DFT results

## RuCo2Ni2 (space group R-3m), +1.6% biaxial strain in the (0001) plane, other dimensions held
HISS results
remark: doubtful
E_strained − E_unstrained: 6.524 meV atom⁻¹
mean in-plane stress σ_∥ (positive = tensile): 4.776 GPa

## antifluorite Li₂Te (space group #225), -0.5% biaxial strain in the (001) plane
r2SCAN+D3(BJ) results
E_strained − E_unstrained: 0.199 meV atom⁻¹
mean in-plane stress σ_∥ (positive = tensile): -0.287 GPa

## rhombohedral K₂PbSe₂O₈ (space group #166), -0.8% biaxial strain in the (11-20) plane
DFT (r2SCAN) results
E_strained − E_unstrained: 0.507 meV atom⁻¹
mean in-plane stress σ_∥ (positive = tensile): -0.671 GPa

## Fr2BaSrF6 (space group Fm-3m), +2% biaxial strain in the (111) plane
PET-MAD-S 1.6 (machine-learned potential) results
E_strained − E_unstrained: 2.350 meV atom⁻¹
mean in-plane stress σ_∥ (positive = tensile): 0.839 GPa